DFT results

r²SCAN gives FeNi5Al6 [Cmmm] a magnetic moment per atom of 0.14 μB per atom.